Calculated properties

* orthorhombic PdSrSb in No. 62, temperature: 1360, phases: crystal: r²SCAN+rVV10 volume of the crystal at 1360 K, by ab initio dynamics 27.10 Å³ per atom